Simulation summary

formula & symmetry & case & functional & remark & result \\
\hline
the aqueous cleavage of the B-O bond of [B(OH)2(OOH)-OH]⁻ by H2O2 (keeping its O-O bond) & - & 3 further explicit waters, etchant at 1 mol/L, dissociative path & ωB97M-V/C-PCM//B3LYP-D4 & this method missed its lab check; the change with temperature is unreliable & common logarithm of the transition-state theory (TST) rate per bond per second in 1 molar etchant at 80 °C 4.1 \\
4H-carborundum & P6$_3$mc & $\mathrm{C_{i}}$–$\mathrm{C_{Si}}$ pair, 4H polytype, charge -1, Cs symmetry, local vibrational mode: the highest of 2, shared by the defect's C and C & DFT (r2SCAN) & - & harmonic wavenumber ν̃ 1331 1/cm; ω$_{harm}$ (both defect ¹²C → ¹³C) 1280 1/cm \\
p(2×2) buckled-dimer reconstruction of clean Si(100) & - & band of the rock of CH3 bonded to Si (the highest in wavenumber of 3 such; 3 modes per cell) at the reacting site after the step SiMe3(NMe2) → SiMe3* + NMe2*, computational cell 1.2 nm² in area & r2SCAN+rVV10 & the product may have lower forms & harmonic vibrational frequency (intensity-weighted average) 843 1/cm; vibrational wavenumber in the harmonic approximation with hydrogen exchanged for deuterium 706 1/cm \\
Si$_2$H$_6$ adsorbed on the Mo(321) surface & - & - & rev-vdW-DF2 & some starts fell apart, so it may be short-lived & closest Si(ads)–Mo(surf) contact 2.49 Å; closest H(ads)–Mo(surf) contact 1.82 Å; longest Si-H bond length in the adsorbate 1.77 Å; r(Si–Si) within the adsorbate 2.54 Å \\
gas-phase protolysis Ru(C2H5)Cp(CO)2 + N2H4 → Ru(NH2NH)Cp(CO)2 + C2H6 & - & - & transition-state theory with Eckart tunneling on ωB97M-V//ωB97X-D3(BJ) & this method missed its lab check on rates & log₁₀ of the rate coefficient in cm³ molecule⁻¹ s⁻¹ at 100 °C in the high-pressure limit -45.8; log₁₀ of the rate coefficient in cm³ molecule⁻¹ s⁻¹ at 200 °C in the high-pressure limit -39.5; log₁₀ of the rate coefficient in cm³ molecule⁻¹ s⁻¹ at 300 °C in the high-pressure limit -35.2; log₁₀ of the rate coefficient in cm³ molecule⁻¹ s⁻¹ at 400 °C in the high-pressure limit -32.1 \\
dissociation of BHN(C(CH$_3$)(NCH$_3$))(CH$_3$)* into Me-amd* and BH* on Cu(111) & - & Me-amd: N,N'-dimethylacetamidinate & optB88-vdW//rev-vdW-DF2 & the same calculation in rev-vdW-DF2 missed its lab check & activation energy from the adsorbed reactant 1.09 eV \\
α-gallium mononitride & - & $\mathrm{B_{i}}$, +3 charge state, 1 × 10²⁰ defects per cm³, at 300 K within the relaxation time approximation, excluding scattering by free carriers & r2SCAN + T-matrix and Boltzmann transport & this method missed its lab check on dopants that give free carriers; the defect's scattering is probably a little low & phonon frequency at 50% cumulative lattice thermal conductivity 1.5 THz; phonon MFP Λ at κ$_{cum}$/κ$_L$ = 50% 780 nm \\
gas-phase dissociative ionization e⁻ + BMe(OH2) → BMe + H2O⁺ + 2 e⁻ & - & - & B2GP-PLYP-D3(BJ)//ωB97X-D3(BJ) & not checked against measurements & thermodynamic threshold energy at 0 K 12.67 eV \\
amorphous InGaZnO$_4$ cooled from the melt at 3 K/ps & - & O atom (bonded to 2 In and 1 Ga; 3.35 Å from the defect) at an O vacancy holding one H (charge -1; as H on metal; the missing O was bonded to 2 Ga and 1 Zn; nearest metals Zn at 1.4 Å, Ga at 1.4 Å, Ga at 2.0 Å, Zn at 3.4 Å and Zn at 3.7 Å) & LAK on r2SCAN geometries & such values missed their lab check; a learned potential made the glass; it may ionize in a larger cell; metals trap two of the electrons, and in HSE06 such forms are almost never as stable as charge +1 & NQCC C_Q for ¹⁷O 3.23 MHz \\
monoclinic HfO2 & P21/c & N on O's site next to interstitial H, on the O site with 3 Hf neighbours at a mean 2.08 Å, net spin 1 μB at charge +1 and 0 μB at charge 0 & hybrid DFT (HSE06) & one charge is never the lowest (negative U); such values missed their lab check & emission bandwidth at 0 K for electron capture by a center of charge +1 0.58 eV \\
monoclinic Hf$_{0.5}$Zr$_{0.5}$O$_2$, space group P21/c, with Y on 12.5% and Nb on 12.5% of cation sites & - & cell and ions relaxed to zero stress, single Hf$_{12}$Zr$_{12}$Y$_4$Nb$_4$O$_{64}$ SQS cell & r2SCAN+rVV10 & - & cell angle beta 99.1 degrees; average volume per cation 34.90 Å^3 \\
pair of neutral Si and S atoms in vacuum & - & lowest electronic state found, relative to the separated-atom limit & scalar-relativistic MP2 & not checked against measurements & interaction energy at a separation of 0.45 Å 807.7 eV; interaction energy at a separation of 0.5 Å 594.4 eV; interaction energy at a separation of 0.6 Å 339.5 eV; interaction energy at a separation of 0.7 Å 208.1 eV; interaction energy at a separation of 0.8 Å 134.7 eV; interaction energy at a separation of 0.9 Å 90.10 eV \\
hydroxylated monoclinic ZrO$_2$($\bar{1}$11) facet bearing 4.5 bridging OH groups per square nanometer & - & reaction OH* + BuSH → SBu* + H2O (BuSH = butanethiol), 1.33 nm² supercell, gas pressure 10 Pa & transition-state theory on r2SCAN+rVV10 & this method missed its lab check on sticking probabilities; includes a rearrangement of the surface; no saddle was found & log10(net TOF / s⁻¹) at 150 °C, without competing reactions 3.8; log10(net TOF / s⁻¹) at 250 °C, without competing reactions 3.6; log10(net TOF / s⁻¹) at 350 °C, without competing reactions 3.4; log10(net TOF / s⁻¹) at 450 °C, without competing reactions 3.3 \\
strontium-doped Hf$_{0.5}$Zr$_{0.5}$O$_2$ in the polar Pca2_1 phase, Sr on 6.25% of cation sites with compensating V_O on 3.12% of O sites & - & cell and ions relaxed to zero stress, single Hf$_{15}$Zr$_{15}$Sr$_2$O$_{62}$ SQS cell & hybrid DFT (HSE06) & not checked against measurements & theoretical band gap (counting any defect levels) 5.16 eV \\
amorphous Si3N4 with 4.3 NH2 and 4.3 NH per nm² & - & reaction Mo(cht)(CO)3 → Mo(cht)(CO)2* + CO (Mo(cht)(CO)3 = tricarbonyl(cycloheptatriene)molybdenum) at a full inhibitor layer of acetic acid (bound by AcOH + NH2* → C2H3O2* + NH3; 4.3 per nm²), less one molecule per cell,, 1.16 nm² cell, gas at 10 Pa & transition-state theory on rev-vdW-DF2//r2SCAN+rVV10 & not checked against measurements; its edge-sharing tetrahedra may be unusually reactive; one patch of a glass that a learned potential made; the slab has a lower form; with estimated vibrations & log10 of the rate constant from the adsorbed state in s⁻¹ at 250 °C -4.8 \\
CCHCHCHCCHCHC adsorbed on Rh(111) & - & - & rev-vdW-DF2 & - & q$_{Bader}$(ads) -0.84 e; ΔΦ upon adsorption (1 adsorbate per 1.01 nm²) -0.94 eV; upper end of the adsorbate's harmonic vibrational spectrum 3073 1/cm \\
rutile tin(IV) oxide & - & $\mathrm{Ga_{Sn}}$, charge 0, spin 1/2, about C2v symmetry, nucleus: Sn with 6 O at 2.02 to 2.19 Å, 2.19 Å from the atom with the most spin, mean of 2 alike & hybrid DFT (HSE06) & the isotropic part lacks core polarization & Fermi contact term of the ¹¹⁹Sn hyperfine interaction 120 MHz; ¹¹⁹Sn dipolar hyperfine coupling T (A∥ = a$_{iso}$ + 2T) 6.36 MHz \\
MeCHO adsorbed on bare Ru(0001) & - & molecular adsorption, coverage 0.99 nm⁻² & r2SCAN+rVV10 & at best metastable, as a reacted form is lower in r2SCAN+rVV10 & shortest bond length between an O atom of the adsorbate and an Ru atom of the surface 2.14 Å; shortest bond length between an C atom of the adsorbate and an Ru atom of the surface 2.18 Å; shortest bond length between an H atom of the adsorbate and an Ru atom of the surface 1.81 Å; largest change in C-O bond length on adsorption 0.145 Å; largest change in C-H bond length on adsorption 0.100 Å; largest C-C bond length change upon adsorption 0.014 Å \\
amorphous In-Ga-Zn oxide (In:Ga:Zn = 3:1:1) & - & Zn atom (bonded to 4 O at 1.89 to 2.17 Å), defect-free, quenched sample 3 & r2SCAN with semicore states & such values missed their lab check; a learned potential made the glass & ⁶⁷Zn quadrupole coupling C_Q (eQV_zz/h) 33.1 MHz \\
BaPdGe$_3$ & I4mm & structure optimized with r2SCAN & DFT-PBEsol & - & G/A (ballistic) across (001) 0.362 ×10¹⁵ S/m²; G/A (ballistic) across (100) 0.495 ×10¹⁵ S/m²; G/A (ballistic) across (110) 0.496 ×10¹⁵ S/m²; G/A (ballistic) across (101) 0.484 ×10¹⁵ S/m²; G/A (ballistic) across (111) 0.489 ×10¹⁵ S/m² \\
alpha-quartz silicon(IV) oxide & - & $\mathrm{H_{O}}$ & r2SCAN with HSE06 band edges & such peaks were too low in GaN; this method missed its lab check on levels & free-to-bound emission peak (radiative hole capture, initial q = 0) 3.26 eV \\
dissociation of adsorbed Ti(NH)Cl into adsorbed Ti(NH) and Cl on the N/Ti-terminated TiN(100) surface & - & - & rev-vdW-DF2 & - & d(Ti–Cl) at the transition state for the bond being cleaved 3.84 Å; magnitude of the TS imaginary frequency with the slab atoms held fixed 61 1/cm; net Bader charge on the adsorbate in the activated complex -0.55 e; zero-point energy correction to the forward activation energy -0.03 eV \\
the bcc Mo(110) / 9 atomic planes of O-terminated monoclinic MoO2(010) / bcc W(110) junction & - & listed from the bottom up, matched at 12:3:12 surface cells, strained by up to 3.8%, each crystal's close-packed rows turned from the last one's by 12° then 12° & r2SCAN + Landauer transport & this method missed its lab check on sharp joins of pure metals; an idealized interface; a layer is distorted or partly rebuilt; a lower structure may exist & resistance–area product (RA) 4.84 fΩ m²; mean electron reflectivity seen from the lower Mo 85.4 %; mean electron reflection probability for incidence from the upper W 79.6 %; specific Landauer conductance (per unit area) 0.1703 ×10¹⁵ S/m² \\
In-doped tetragonal (P42/nmc) HfO$_2$ with In on 6.25% of cation sites and compensating vacancies on 1.56% of O sites & - & epitaxial constraint: polar phase (001), biaxial strain -2%, orientation of lowest energy for this phase, 1 SQS, Hf$_{30}$In$_2$O$_{63}$ & r2SCAN+rVV10 & the tetragonal cell is distorted, and is tetragonal only on average & average volume per cation 32.41 Å^3; in-plane film stress, averaged over the two in-plane directions (tensile > 0) -8.7 GPa \\
gas-phase abstraction Ru(cymene)(tmm) + H → Ru(cyclo[C(CH(CH2)(CH3))CHCHC(CH3)CHCH])(tmm) + H2 & - & cymene: p-cymene, tmm: trimethylenemethane & PBE0-D3(BJ)//ωB97X-D3(BJ) & the same calculation in ωB97M-V missed its lab check on transition metals' reaction enthalpies & ΔH$_{rxn}$ at 298 K -6.8 kJ/mol \\
Au on Ta's site in amorphous Ru37Ta37N26 & - & mean over sites & DFT (r2SCAN) & a learned potential made the glass & net atomic charge of Au from Bader analysis -0.48 e; Bader volume of Au 19.5 Å^3; local moment on the Au atom 0.0 μ_B; nearest-neighbour distance from Au 2.31 Å \\
SiF$_3$N(CH$_3$)$_2$* → N(CH$_3$)$_2$* + SiF$_3$* on Si-terminated NbSi$_2$(10$\bar{1}$2) & - & - & rev-vdW-DF2 & DFT didn't follow the whole path & d(N–Si) at the transition state for the bond being cleaved 1.87 Å; magnitude of the TS imaginary frequency with the slab atoms held fixed 68 1/cm; net Bader charge on the adsorbate in the activated complex -0.32 e; zero-point energy correction to the forward activation energy -0.02 eV \\
iridium monosilicide (IrSi) & Pnma & randomly distributed Si vacancies, 24% of Si sites, equivalent to 12.0 per 100 total lattice sites & r2SCAN on PBEsol geometries & a cell changed shape, which a film might not allow & estimated relative weight of Si states in the Fermi-level PDOS 8 %; estimated relative weight of Ir states in the Fermi-level PDOS 92 % \\
amorphous In-Zn-O with In:Zn = 2:1 & - & Zn atom (bonded to 4 O; 3.42 Å from the defect) at an O vacancy holding one H (charge +1; as H on metal; the missing O was bonded to 2 In and 2 Zn; nearest metals In at 2.1 Å, Zn at 2.2 Å, Zn at 2.6 Å, In at 2.6 Å and Zn at 3.3 Å) & DFT (r2SCAN) & such values missed their lab check; a learned potential made the glass & ⁶⁷Zn quadrupole coupling C_Q (eQV_zz/h) 31.7 MHz; asymmetry parameter η of the electric field gradient tensor 0.63 \\
molybdenum monophosphide (MoP) & P$\bar{6}$m2 & Ru impurity, chemical-potential range limited by precipitation of the pure elements or by vacancies forming spontaneously, without other compounds as competing phases & DFT (r2SCAN) & not checked against measurements & equilibrium E$_a$ for interstitial diffusion from the ground-state site, Mo-rich 6.19 eV; equilibrium E$_a$ for interstitial diffusion from the ground-state site, P-rich 7.60 eV \\
amorphous TiO$_2$ surface with an OH density of 4.1 nm⁻² & - & reaction O-H* + MoO2Cl2 → O-MoO2Cl* + HCl at a full inhibitor layer of ethanol (bound by EtOH + OH* → C2H5O* + H2O; 4.1 per nm²), less one molecule per cell,, 1.46 nm² supercell, gas pressure 10 Pa & transition-state theory on HSE06-D3(BJ)//r2SCAN+rVV10 & not checked against measurements; from a constrained structure, not a true saddle; one patch of a glass that a learned potential made; the products lie above the transition state; with estimated vibrations & log10(net TOF / s⁻¹) at 250 °C, without competing reactions -0.1; log10(net TOF / s⁻¹) at 400 °C, without competing reactions 1.0; log10(net TOF / s⁻¹) at 550 °C, without competing reactions 1.0 \\
surface reaction cyclo[CH$_2$CH$_2$CH$_2$CH$_2$CH$_2$]* → cyclo[CH$_2$CH$_2$CH$_2$CH$_2$CH]* + H* on a δ-Ni$_2$Si(100) surface terminated by Ni (axes chosen so that b < a < c) & - & - & harmonic transition-state theory on rev-vdW-DF2 & this method missed its lab check on barriers & log10 of the forward rate constant in s⁻¹ at 200 °C 4.4; log10 of the forward rate constant in s⁻¹ at 300 °C 5.8; log10 of the forward rate constant in s⁻¹ at 400 °C 6.8; log10(k$_{rev}$/s⁻¹) at 300 °C, per site at unit coverages 7.9; log10 of the reaction probability per gas-surface collision at 300 °C -4.4 \\